crystal, space group, method, remark, computed E_gap [eV], measured
SrMgIn₄, Immm, r²SCAN, -, 0.00, -
La2ThSe5, Pnma, HSE06, -, 1.79, -
Cs₂KCdF₅, Immm, HSE06, -, 6.09, -
Al2O3, C2/m, HSE06, -, 5.93, "Al2O3 (α, R-3c): band gap 8.8 eV (direct)"
CoSb2O4, P42/m, HSE06, -, 3.01, -
Ba₂PdPtO₆, P3̄m1, HSE06, -, 2.86, -
ScMnCu₄, F4̄3m, r²SCAN, -, 0.00, -
Ba₂TiS₄, Pnma, HSE06, -, 2.95, -
C3H7N3O3S, P21/c, HSE06, -, 6.41, -
BaCaAgBi, F4̄3m, HSE06, -, 0.18, -
Ta₂Si₂O₈(SO₄), Cc, HSE06, -, 5.58, -
La₂Ag₂Zn, C2/m, r²SCAN, -, 0.00, -
Fe7Al4Ge6, Im-3m, HSE06, -, 0.00, -
LaSiO₃F, P6̄2c, HSE06, -, 7.34, -
Li₃BaCrN₃, R3̄, HSE06, -, 1.56, -
TlCu₂ICl₂, P2₁/m, r2SCAN+rVV10, -, 2.33, -
C₂₈H₁₈N₆O₁₀Zn₂, P1̄, r2SCAN+rVV10, -, 2.50, -
Tm₃Fe₂Ge₃, Cmcm, r²SCAN, 4f levels left out, 0.00, -
Li₄CdSn₂S₇, Cc, r²SCAN, -, 2.59, band gap 2.59 eV (monoclinic)
Rb3ReF8, P63mc, HSE06, -, 3.71, -
KSrBO₃, P6₃/mmc, r²SCAN, -, 3.46, -
M′-type SmTaO₄, -, GW (G₀W₀@r2SCAN), 4f levels left out, 6.22, SmTaO4 (C2/c): optical gap 3.68 eV (diffuse reflectance)
Pd₃S₄, Fd3̄m, HSE06, -, 0.00, -
Li₆SeBr₂Cl₂, C2/m, HSE06, -, 4.69, -
Na₃LiBi₂O₆, C2/m, HSE06, -, 0.86, -
RbMnBeAs₂, I4̄m2, HSE06, -, 0.00, -
NaBeF₃, C2/c, HSE06, -, 9.54, -
LaY₃Se₄, Pm3̄m, HSE06, -, 0.00, -
Co₂VO₃(PO₄), Cm, HSE06, -, 3.11, -
dittmarite-type NH₄CoPO₄·H₂O, -, HSE06, -, 4.64, -
thiospinel CuHf₂S₄, -, r²SCAN, -, 0.00, -
Rb2NpCl8, P-1, HSE06, -, 3.51, -